Formula  System  Method  Remark  Result
*CH<sub>3</sub>C(CH<sub>2</sub>)NC → *CH<sub>3</sub>C(CH)NC + *H over Ni(111)  -  rev-vdW-DF2  this method missed its lab check  barrier height from the adsorbed reactant to the transition state 0.54 eV
surface reaction CCO_ads → CO_ads + C<sub>ads</sub> over Rh(211)  -  r2SCAN+rVV10//rev-vdW-DF2  the same calculation in rev-vdW-DF2 missed its lab check; the slab's lower magnetic state isn't used  barrier height from the adsorbed reactant to the transition state 0.47 eV
the reaction Al(C2H5)2Cl* → Al(C2H5)2* + Cl* on Al-terminated Al3Ta(110)  -  r2SCAN+rVV10//rev-vdW-DF2  the same calculation in rev-vdW-DF2 missed its lab check; the top lies below the separated reactants or products  barrier height from the adsorbed reactant to the transition state 0.56 eV; transition-state energy relative to the gas-phase reactant -1.30 eV
the reaction cyclo[CH2CHCHCHCHCH]* → C6H6* + H* on Al-terminated Al3Ti(110)  -  r2SCAN+rVV10//rev-vdW-DF2  the same calculation in rev-vdW-DF2 missed its lab check  barrier height from the adsorbed reactant to the transition state 0.82 eV
the reaction dmap* → CH3N(CH3)CH2C(CH3)O* + H* on Al-terminated θ-CuAl2(001)  dmap: 1-dimethylamino-2-propoxide  RPBE//rev-vdW-DF2  the saddle has no imaginary mode on a rigid slab  barrier height from the adsorbed reactant to the transition state 1.78 eV
the reaction CHC(O)CH2O* → CH2C(CH)O* + O* on Cu(111)  -  rev-vdW-DF2  this method missed its lab check  barrier height from the adsorbed reactant to the transition state 1.08 eV
reaction Mo(PhEt)2* → Mo(cyclo[C(CHCH3)CHCHCHCHCH])(PhEt)* + H* on Mo(110) precovered with 1.1 PhEt per nm²  1.75 nm² cell, PhEt: ethylbenzene  RPBE//rev-vdW-DF2  the reactant is unbound in this method, so this means little  barrier height from the adsorbed reactant to the transition state 0.31 eV
*NH<sub>3</sub> → *NH<sub>2</sub> + *H over W(110)  -  rev-vdW-DF2  this method missed its lab check  barrier height from the adsorbed reactant to the transition state 0.86 eV; transition-state energy relative to the gas-phase reactant -0.35 eV
*COOH → *CO<sub>2</sub> + *H over Ru(0001)  -  RPBE//rev-vdW-DF2  -  barrier height from the adsorbed reactant to the transition state 1.15 eV
the reaction CH3CCH* → CH3CC* + H* on Co(0001)  -  optB88-vdW//rev-vdW-DF2  the same calculation in rev-vdW-DF2 missed its lab check  barrier height from the adsorbed reactant to the transition state 0.94 eV; transition-state energy relative to the gas-phase reactant -1.72 eV
elementary step SiClN(C(CH<sub>3</sub>)(NCH(CH<sub>3</sub>)<sub>2</sub>))(CH(CH<sub>3</sub>)<sub>2</sub>)* → SiN(C(CH<sub>3</sub>)(NCH(CH<sub>3</sub>)<sub>2</sub>))(CH(CH<sub>3</sub>)<sub>2</sub>)* + Cl* over CoSi<sub>2</sub>(111) with Si termination  -  optB88-vdW//rev-vdW-DF2  the same calculation in rev-vdW-DF2 missed its lab check; the saddle is mainly another motion than the bond's breaking  barrier height from the adsorbed reactant to the transition state 0.87 eV
the reaction Al(CH2CHCH2)(CH3)* → Al(CH3)* + CH2CHCH2* on Al/Rh-terminated RhAl(110)  -  r2SCAN+rVV10//rev-vdW-DF2  the same calculation in rev-vdW-DF2 missed its lab check  barrier height from the adsorbed reactant to the transition state 0.09 eV